First-principles data

Task: estimate the DFT (PBEsol) result for aluminum replacing germanium in LaCu2Ge2 [I4/mmm, no. 139] (substituted fraction x = 1/10).
Answer: density of states within about 0.4 eV of the Fermi level 0.306 states/eV per atom

Q: What does DFT (PBEsol) give for cobalt replacing nickel (next to 9 Ni and 3 Pd) in PdNi5 [C2/m, no. 12] (substituted fraction x = 1/30)?
A: The density of states within about 0.4 eV of the Fermi level is 1.460 states/eV per atom, the spin polarisation near the Fermi level is -66.28 %, the net spin moment of the cell is 23.29 μB and the largest spin moment on one atom is 1.903 μB.

Q: What does DFT (PBE) give for zinc replacing gallium in AuGaO2 [P6_3/mmc, no. 194] (dopant: Zn, 12.5%)?
A: The density of states within about 0.4 eV of the Fermi level is 0.154 states/eV per atom.

Task: estimate the DFT (PBEsol) result for the neutral sulfur vacancy (site 4 of 4) in CdCu3S4 [P3m1, no. 156] (32-atom supercell).
Answer: density of states within about 0.4 eV of the Fermi level 0.562 states/eV per atom

Q: What does revTPSS give for germanium replacing tin in A15 Zr3Sn (dopant: Ge, 25%)?
A: The density of states within about 0.4 eV of the Fermi level is 1.228 states/eV per atom.

Task: estimate the r2SCAN meta-GGA result for TaMo2Cu2Al6 [Cm, no. 8].
Answer: density of states within about 0.4 eV of the Fermi level 0.425 states/eV per atom

Q: What does RPBE give for Hf substituting for Ti in TiTaNbC3 [P3m1] (1 in 4)?
A: The density of states within about 0.4 eV of the Fermi level is 0.327 states/eV per atom.

Task: estimate the DFT (PBE) result for Sb substituting for Ti in a sheet of TiSe2 (under +3% of biaxial strain in its plane, 25% Sb).
Answer: density of states within about 0.4 eV of the Fermi level 0.363 states/eV per atom